{"compound": "surface reaction CH₂CCH_ads → CHCCH_ads + H_ads on RuAl(110), Al/Ru termination", "method": "rev-vdW-DF2", "stretched C-H bond length in the TS geometry (bond breaking) [Å]": 1.58, "magnitude of the imaginary frequency at the transition state in the rigid-slab approximation [cm-1]": 846, "q_ads(TS), net Bader charge [e]": -1.28, "ZPE correction to Ea,fwd [eV]": -0.16}
{"compound": "monoclinic diarsenic triselenide", "space_group": "C2/m", "system": "rhenium at the arsenic position (Re_As), on the 4i site with 6 Se neighbours at a mean 2.68 Å", "method": "r2SCAN+rVV10 with HSE06 band edges", "remark": "a charge may not be stable; a further charge may be stable; this method missed its lab check", "highest stable defect charge state [e]": 2}